First-principles data

When Ba3ScInN4 (No. 52) is calculated with r²SCAN+rVV10, the average volume per atom is 20.0 A^3/atom.